Simulation summary

formula; case; functional; elastic strain energy [meV/atom]; uniaxial stress (+ tensile, − compressive) [GPa]
rock-salt InAs; under uniaxial strain of +1.6% in the [110] direction, other dimensions fixed; GFN1-xTB (tight binding); 2.220; 2.208